Simulation summary

## rhombohedral BTO, P_i
DFT (r2SCAN) results
remark: this charge state isn't settled
r_min(P–O), charge state q = +5: 1.52 Å
r_min(P–O), charge state q = +3: 1.54 Å
r_min(P–O), charge state q = +2: 1.56 Å
r_min(P–O), charge state q = -1: 1.59 Å

## Tc-substituted 2H-WSe2 (P63/mmc, 4.17% of W replaced, N_Tc = 6.7×10²⁰ cm⁻³), bulk layered crystal, periodic array of neutral dopants, at the undoped r2SCAN+rVV10 lattice, site symmetry mm2, no spin-orbit coupling
r2SCAN on r2SCAN+rVV10 geometries results
remark: not checked against measurements; another form is close in energy, and other methods may prefer it
shift on doping of the fourth-lowest level into which the conduction band edge splits (majority spin): 0.039 eV
spectral weight of the fourth-lowest level into which the conduction band edge splits (majority spin): 18 %
shift on doping of the fifth-lowest level into which the conduction band edge splits (majority spin): 0.132 eV
spectral weight of the fifth-lowest level into which the conduction band edge splits (majority spin): 13 %

## Al_Hf near the a-HfO2/a-InGaZn4O7 interface, 1.0 Å into the amorphous HfO2 from interface 1, at a site bonded to 5 O
DFT (r2SCAN) results
remark: one site in one model; a metastable level in HSE06; the glass itself may hold the carrier; the same calculation in HSE06 missed its lab check
(0/-1) charge transition level above the VBM of amorphous InGaZn4O7: 0.24 eV

## extra Ag atom in organosilicate glass (SiCOH) with CH2 as a quarter of its bridges, charge 0, mean over cells
DFT (r2SCAN) results
remark: the glass is a bond-switching model
Bader charge of Ag at the migration saddle point: 0.09 e
net spin moment at the migration saddle point: 1 Bohr magnetons
first-neighbor distance of Ag at the saddle point for migration: 2.13 Å
network deformation energy of the glass in the activated state of the diffusion hop: 0.11 eV

## gas-phase oxidative addition Mo(EtCp)2 + NH3 → MoH(EtCp)2(NH2)
r2SCAN-D4//ωB97X-D3(BJ) results
remark: the same calculation in ωB97M-V missed its lab check on activation energies
ΔH‡ (298 K, singlet path, vs. separated reactants): 48.5 kJ/mol

## α-cristobalite SiO2(101) surface with a single-silanol density of 4.9 nm⁻², reaction O-AlMeCl* + OH → O-AlCl(OH)* + Me (ligand's substitution by a radical; following O-H* + AlMe2Cl → O-AlMeCl* + CH4; the grafted Al is bonded to one O and one OH of the surface), 1.63 nm² cell
r2SCAN+rVV10 results
remark: the surface has already gained unpaired spins
change in the pre-reaction adsorption energy on including ZPE: 0.04 eV

## bilayer of GaSe-type GaInS2 (S-In-Ga-S from the bottom) on GaSe-type GaInS2 (S-Ga-In-S from the bottom) in AbbA BccB stacking, sites lettered from the bottom, anions in capitals
r2SCAN+rVV10 results
remark: not checked against measurements
valence band edge vs. the vacuum level above the top surface (at 0.21 of the way along Γ→K): -6.125 eV
fraction of the VBM state localized on layer 1 from the bottom: 50 %
fraction of the VBM state localized on layer 2 from the bottom: 50 %
Γ-point CB edge position vs. top vacuum level: -4.117 eV
CBM weight on layer 1 from the bottom: 49 %
CBM weight on layer 2 from the bottom: 51 %

## Al(CH2CHCH2)(C2H5)2* dissociation to Al(CH2CHCH2)(C2H5)* + C2H5* on Ni2Al3(10-11)-Al
RPBE//rev-vdW-DF2 results
remark: the barrier may be too low, as DFT didn't follow the whole path
activation energy from the adsorbed reactant: 0.33 eV
transition-state energy relative to the gas-phase reactant: -0.66 eV

## amorphous In-Ga-Zn-O (In:Ga:Zn = 1:1:2), Zn atom (bonded to 4 O; 2.35 Å from the defect) at an O vacancy with one H 3.1 Å away (charge -1; as H on metal; the missing O was bonded to 1 In, 1 Ga and 2 Zn; the metals nearest to the vacant site are In at 1.7 Å, In at 2.1 Å, Zn at 2.2 Å, Ga at 2.7 Å and Zn at 3.2 Å)
HSE06 on r2SCAN geometries results
remark: such values missed their lab check; a learned potential made the glass; metals trap two of the electrons, and in HSE06 such forms are almost never as stable as charge +1; includes a lasting rearrangement of the glass
⁶⁷Zn quadrupole coupling constant (C_Q): 30.2 MHz

## cobalt in Fm-3m, Ag impurity on the (111) surface, unreconstructed, with the B step (close-packed, with a triangular microfacet), on the vicinal (332) surface with terraces 11.3 Å wide, one Ag per 7.3 Å of step
r2SCAN+rVV10 on rescaled PBEsol geometries results
remark: this method missed its lab check
step binding energy (most stable step site vs. most stable terrace site, positive if the step is favored): 0.49 eV
step energy change Δβ per unit length (Ag moved from terrace to step): -66 meV/Å
log10 of the step-to-terrace site occupancy ratio (most stable site of each, dilute Boltzmann estimate at 25 °C): 8.3
log10 of the step-to-terrace site occupancy ratio (most stable site of each, dilute Boltzmann estimate at 200 °C): 5.3
log10 of the step-to-terrace site occupancy ratio (most stable site of each, dilute Boltzmann estimate at 400 °C): 3.7

## alpha-aluminum oxide, Al_i, net spin 1 μB at charge 0 and 0 μB at charge -1, in a metastable form at charge -1
r2SCAN + one-dimensional multiphonon theory with HSE06 coupling results
remark: the carrier changes its orbital on the way; such values missed their lab check badly, and real capture can be far faster
electron capture cross section by direct multiphonon emission at 300 K for the defect in charge state 0: 2.6e-17 cm²

## gas-phase dissociative ionization e⁻ + CrCp(NH2) → Cr(NH2)⁺ + Cp + 2 e⁻
r2SCAN-D4//ωB97X-D3(BJ) results
remark: not checked against measurements
thermodynamic threshold (T = 0 K): 10.33 eV